DFT results

formula	case	functional	remark	adsorption energy (negative if bound) [eV]
HfCl4 on amorphous SiO2 bearing 2.1 nm⁻² –OSi(CH3)3 and 2.1 nm⁻² OH	adsorbed as the whole molecule, 0.69 per square nanometre	ωB97M-V//r2SCAN+rVV10	not checked against measurements; distant slab atoms move, so it may depend on the cell's size; one small patch, and a learned potential made the glass; the surface is metastable, as it has a lower form	-1.58